Computed values

a single Ru adatom on one layer of pseudomorphic Pt on Ru(0001)
functional: DFT-PBEsol
remark: not checked against measurements; the added element's arrangement is assumed
lowest hopping diffusion barrier: 0.154 eV

gas-phase EI fragmentation pathway RhCl(PF3) + e⁻ → Rh(PF3) + Cl⁺ + 2e⁻
functional: CCSD(T)//ωB97X-D3(BJ)
remark: not checked against measurements; a ground state's spin is unsure
thermochemical threshold at 0 K: 16.03 eV

amorphous Ga2O3 (a-Ga2O3), Ga atom (bonded to 4 O at 1.82 to 1.90 Å), defect-free, quenched sample 3
functional: DFT-r2SCAN
remark: such values missed their lab check; a learned potential made the glass
C_Q (e²qQ/h) of ⁷¹Ga: -16.3 MHz
η (EFG): 0.36

ZrO2 in the polar orthorhombic Pca2_1 structure with La replacing 3.12% and Al replacing 3.12% of the cations, charge-balanced by vacancies on 1.56% of the O sites, stress-free, one quasi-random Zr30LaAlO63 cell, single domain, axis 1 the long one and 3 along the polarization as counted from fluorite
functional: DFT (LDA)
remark: not checked against measurements
piezoelectric tensor component e33: -2.03 C m⁻²
piezoelectric tensor component e31: -1.11 C m⁻²
piezoelectric tensor component e32: -1.88 C m⁻²
piezoelectric tensor component e15: -0.14 C m⁻²
piezoelectric tensor component e24: 0.61 C m⁻²

PtSi (Pnma), jump of one host Si atom into a neighboring Si vacancy, 3.61 Å jump with fractional vector 0, -1, 0
functional: DFT-PBEsol
remark: not checked against measurements; the crystal distorts easily, so it may depend on the cell
activation barrier for the jump: 1.39 eV

ZrO2 in the polar orthorhombic Pca2_1 structure with Al replacing 3.12% and Y replacing 3.12% of the cations, charge-balanced by vacancies on 1.56% of the O sites, stress-free, one quasi-random Zr30AlYO63 cell, uniform polarization reversal with oxygen crossing the cation planes, through Pbcm
functional: DFT-PBEsol
remark: not checked against measurements
energy barrier to polarisation reversal, ΔEb: 120.4 meV per formula unit
energy difference between the reversed and initial states at fixed dopant positions: -0.2 meV per formula unit
switched charge density along c divided by two (Ps): 69.6 μC/cm2

the reaction CH3CC* → CH2CC* + H* on Ni/Si-terminated NiSi(111)
functional: RPBE//rev-vdW-DF2
remark: not checked against measurements
ΔrE for separately adsorbed species: -0.10 eV

the gas-phase dissociation Ga(CF3)3⁺ → Ga(CF3)2 + CF3⁺
functional: ωB97M-V//ωB97X-D3(BJ)
remark: not checked against measurements
fragmentation energy at 0 K: 1.49 eV

e + AlCl3(THF) → AlCl2(THF) + Cl⁻ (dissociative attachment, gas phase), thf: tetrahydrofuran
functional: B2GP-PLYP-D3(BJ)//ωB97X-D3(BJ)
remark: not checked against measurements
thermochemical threshold at 0 K: 1.85 eV

the gas-phase dissociative ionization e⁻ + Ru(PhEt)(dmbd) → Ru(PhEt) + dmbd⁺ + 2 e⁻, PhEt: ethylbenzene, dmbd: 2,3-dimethylbutadiene
functional: ωB97M-V//ωB97X-D3(BJ)
remark: not checked against measurements; the double hybrid and the other functionals disagree
thermochemical threshold at 0 K: 11.92 eV

gas-phase ion-pair formation e⁻ + GaH(NMe2)2 → GaH(NMe2)⁺ + NMe2⁻ + e⁻
functional: ωB97M-V//ωB97X-D3(BJ)
remark: not checked against measurements
thermochemical threshold at 0 K: 9.25 eV

(101) surface of α-cristobalite SiO2 with a single-silanol density of 4.9 nm⁻², surface O atom (bonded to H and Si, and to Sn of the adsorbate; donating an H bond to O; 0.3 Å below the adsorbate-free surface's top heavy atom) beside intact adsorbed Sn(OMe)4, coverage 0.61 per nm²
functional: HSE06 ΔSCF on r2SCAN+rVV10 geometries
remark: its lab check passed, but had no case like this
O 1s BE (vs. E_vac of the adsorbate-free surface, one-point calibration to experiment): 538.75 eV
O 1s CLS relative to the substrate component: 0.80 eV

reaction [Ge(OH)4] + C6H6O2 ⇌ [Ge(C6H4O2)(OH)2(H2O)] + H2O in aqueous solution, ligand, in any protonation state: catecholate
functional: r2SCAN-D4/SMD//B3LYP-D4 with no outer waters
remark: not checked against measurements, and ωB97M-V/SMD's mean absolute error on binding constants is 8.1 log units
log K value for the reaction at 25 °C: -1.4

gas-phase DEA reaction CoClBr + e⁻ → CoCl⁻ + Br
functional: r2SCAN-D4//ωB97X-D3(BJ)
remark: not checked against measurements
thermochemical threshold at 0 K: 2.23 eV

bond scission of adsorbed SiCH3 that gives CH3* and Si* on iridium (111)
functional: r2SCAN+rVV10//rev-vdW-DF2
remark: not checked against measurements
ΔrE for separately adsorbed species: 0.84 eV

perovskite SrTiO3 with 1 Ti for Sr and 1 Sr vacancy in 4 formula units, lowest arrangement found, stress-free, space group P1, pseudocubic axes a ≤ b ≤ c
functional: DFT (LDA)
remark: the same calculation in PBEsol on the r2SCAN+rVV10 structure missed its lab check
ion-clamped dielectric constant in the a direction: 5.70
clamped-ion permittivity along the b axis: 5.59
high-frequency relative permittivity parallel to the c axis: 5.23